compound	space group	functional	E_f [eV/atom]
Gd4O7Se3Si2	I4_1/amd	DFT (r2SCAN)	-3.06
Hf5Os4Zr	P4/mmm	DFT (r2SCAN)	-0.60